Computed values

According to r2SCAN+U, Ca4CrV3O12 (P-1) has a volumetric mass density of 4.33 g/cm^3.
At the r2SCAN meta-GGA level, LuBiCl6 (C2) shows a volumetric mass density of 3.89 g/cm^3, a decomposition energy (negative if stable) of -2 meV/atom and an energy of cohesion of 3.66 eV/atom.
According to r2SCAN+D4, orthorhombic AtI (Cmc2<sub>1</sub>, orthorhombic) has a volumetric mass density of 5.61 g/cm^3 and a decomposition energy (negative if stable) of 107 meV/atom.
According to r2SCAN meta-GGA, trigonal LiSi<sub>6</sub>C<sub>6</sub> (P3m1, trigonal) has a volumetric mass density of 2.94 g/cm^3, a decomposition energy (negative if stable) of 40 meV/atom and an energy of cohesion of 6.04 eV/atom.
At the r2SCAN+rVV10 level, rhombohedral Bi<sub>2</sub>SnTe<sub>4</sub> (R-3m, rhombohedral) shows a volumetric mass density of 7.33 g/cm^3, a decomposition energy (negative if stable) of -4 meV/atom and an energy of cohesion of 2.93 eV/atom. When it is measured, the density is 7.49 g/cm³ (trigonal, calculated from lattice parameters).
At the r2SCAN meta-GGA level, trigonal WTa$_{2}$CN$_{2}$ (P3m1, No. 156) shows a volumetric mass density of 15.16 g/cm^3, a decomposition energy (negative if stable) of 80 meV/atom, an energy of cohesion of 7.73 eV/atom and a density of states at the Fermi energy of 0.07 per eV per atom.
According to r2SCAN meta-GGA, rhombohedral YSc<sub>2</sub>Zr (R-3m, rhombohedral) has a volumetric mass density of 4.25 g/cm^3, a decomposition energy (negative if stable) of 117 meV/atom, an energy of cohesion of 4.36 eV/atom and a density of states at the Fermi energy of 1.32 per eV per atom.
According to r2SCAN meta-GGA, monoclinic GeSi<sub>2</sub>O<sub>6</sub> (C2/c, monoclinic) has a volumetric mass density of 3.24 g/cm^3, a decomposition energy (negative if stable) of 32 meV/atom and an energy of cohesion of 5.95 eV/atom.
At the r2SCAN meta-GGA level, tetragonal KNbO<sub>2</sub>F (P4/mmm, tetragonal) shows a volumetric mass density of 4.45 g/cm^3, a decomposition energy (negative if stable) of 126 meV/atom, an energy of cohesion of 5.53 eV/atom and a density of states at the Fermi energy of 0.15 per eV per atom. In experiments on KNbO2F (cubic perovskite, Pm-3m), the density is 4.67 g/cm³ (X-ray density).
According to r2SCAN meta-GGA, LaNbVB6 (Amm2) has a volumetric mass density of 5.82 g/cm^3, an energy of cohesion of 6.35 eV/atom and a density of states at the Fermi energy of 0.142 per eV per atom.
According to r2SCAN+U, orthorhombic Bi<sub>2</sub>MoO<sub>6</sub> (Pca2<sub>1</sub>, orthorhombic) has a volumetric mass density of 8.08 g/cm^3 and a decomposition energy (negative if stable) of -20 meV/atom. In the lab, Bi2MoO6 (Pca21) shows a density of 8.281 g/cm³ (koechlinite, X-ray density).
At the r2SCAN meta-GGA level, tetragonal Zr<sub>2</sub>O<sub>3</sub>S (P4/nmm, tetragonal) shows a volumetric mass density of 5.87 g/cm^3, a decomposition energy (negative if stable) of 42 meV/atom and an energy of cohesion of 7.04 eV/atom.
According to r2SCAN+U, rhombohedral Mg<sub>15</sub>CoO<sub>16</sub> (R-3m, rhombohedral) has a volumetric mass density of 3.79 g/cm^3 and a decomposition energy (negative if stable) of 2 meV/atom.
At the r2SCAN meta-GGA level, monoclinic Ga<sub>2</sub>TaNb<sub>3</sub>O<sub>12</sub> (C2/m, monoclinic) shows a volumetric mass density of 6.55 g/cm^3, a decomposition energy (negative if stable) of 28 meV/atom and an energy of cohesion of 6.38 eV/atom.
At the r2SCAN meta-GGA level, hexagonal SrMg<sub>2</sub>Cd<sub>3</sub> (P6/mmm, hexagonal) shows a volumetric mass density of 5.19 g/cm^3, a decomposition energy (negative if stable) of 14 meV/atom, an energy of cohesion of 1.64 eV/atom and a density of states at the Fermi energy of 0.39 per eV per atom.
According to r2SCAN meta-GGA, tetragonal ordered Ta<sub>0.5</sub>Nb<sub>0.5</sub>Ni<sub>4</sub> (P4/m, tetragonal) has a volumetric mass density of 10.52 g/cm^3, a decomposition energy (negative if stable) of 54 meV/atom, an energy of cohesion of 5.36 eV/atom and a density of states at the Fermi energy of 1.18 per eV per atom.
At the r2SCAN meta-GGA level, tetragonal YAlO (P4/nmm, tetragonal) shows a volumetric mass density of 3.74 g/cm^3, a decomposition energy (negative if stable) of 204 meV/atom, an energy of cohesion of 5.68 eV/atom and a density of states at the Fermi energy of 0.34 per eV per atom.
At the r2SCAN meta-GGA level, orthorhombic Ag<sub>2</sub>ZnSiTe<sub>4</sub> (Pmn2<sub>1</sub>, orthorhombic) shows a volumetric mass density of 5.69 g/cm^3, a decomposition energy (negative if stable) of 16 meV/atom and an energy of cohesion of 2.83 eV/atom.
According to r2SCAN+rVV10, tetragonal Sc<sub>3</sub>Te<sub>2</sub>Se (I4/mmm, tetragonal) has a volumetric mass density of 5.50 g/cm^3, a decomposition energy (negative if stable) of 91 meV/atom, an energy of cohesion of 4.85 eV/atom and a density of states at the Fermi energy of 0.66 per eV per atom.
According to r2SCAN meta-GGA, Bi2SnS4 (Pnma) has a volumetric mass density of 5.93 g/cm^3, a decomposition energy (negative if stable) of 11 meV/atom and an energy of cohesion of 3.24 eV/atom.
At the r2SCAN meta-GGA level, tetragonal V<sub>2</sub>MoO<sub>6</sub> (P4<sub>2</sub>/mnm, tetragonal) shows a volumetric mass density of 5.26 g/cm^3, a decomposition energy (negative if stable) of 18 meV/atom and an energy of cohesion of 6.01 eV/atom.
At the r2SCAN+rVV10 level, BPH4 (P31) shows a volumetric mass density of 1.11 g/cm^3, a decomposition energy (negative if stable) of 21 meV/atom and an energy of cohesion of 3.35 eV/atom.
According to r2SCAN+rVV10, Mg2Hf2Te4IBr3 (P3m1) has a volumetric mass density of 5.90 g/cm^3, a decomposition energy (negative if stable) of 17 meV/atom and an energy of cohesion of 4.01 eV/atom.
According to r2SCAN meta-GGA, tetragonal ZnIn<sub>4</sub>Bi<sub>2</sub> (I4/mmm, tetragonal) has a volumetric mass density of 7.98 g/cm^3, a decomposition energy (negative if stable) of 67 meV/atom, an energy of cohesion of 2.22 eV/atom and a density of states at the Fermi energy of 0.36 per eV per atom.